DFT results

Calculations on MgLa<sub>2</sub>BiO<sub>6</sub> [R-3] (at a pressure of 12 GPa) with PBEsol yield a density of states within about 0.2 eV of the Fermi level of 0.434 states/eV per atom.
With revTPSS, we obtain for Ge<sub>5</sub>C<sub>3</sub> [P3m1] (at a pressure of 8 GPa) a calculated band gap of 0.00 eV.
With r2SCAN, we obtain for Nb<sub>3</sub>WC<sub>2</sub> [Cm] (uniaxial strain ∥ [001]: -0.5%) a volume of 13.6 Å³ per atom.
With r2SCAN, we obtain for ordered Sn<sub>0.5</sub>Ge<sub>0.5</sub>Se<sub>0.5</sub>Te<sub>0.5</sub> [P4/mmm] a volume of 27.1 Å³ per atom.
With PBE, we obtain for Ga<sub>5</sub>AlN<sub>6</sub> [P31m] (ε<sub>biax</sub> = +0.75% in the (0001) plane) a static dielectric constant of 10.7.
With PBE, we obtain for Ti<sub>2</sub>N [R-3m] a density of states within about 0.2 eV of the Fermi level of 0.839 states/eV per atom and a mean Fermi velocity of 2.907 10⁵ m/s.
With PBEsol, we obtain for CrAlF5 [Immm] a volume of 11.9 Å³ per atom.
With B3LYP, we obtain for Cd2SSe [P63mc] a calculated smallest direct gap of 1.783 eV.